DFT results

Crystal, Case, Theory, Remark, "Lowest frequency of resonant phonon scattering, identified from phase shifts, sharp or broad [THz]"
4H-silicon carbide, "substitutional Sn impurity at the Si site (Sn_Si), 4H polytype, Si(h) site, q = 0", r2SCAN + T-matrix, not checked against measurements, 4.8
wurtzite gallium(III) nitride, "substitutional Cl impurity at the N site (Cl_N), charge state +2", HSE06 (partly with r2SCAN force constants) + T-matrix, not checked against measurements; the defect's scattering is probably a little low; a charged defect's resonance can depend on the cell's size, 3.3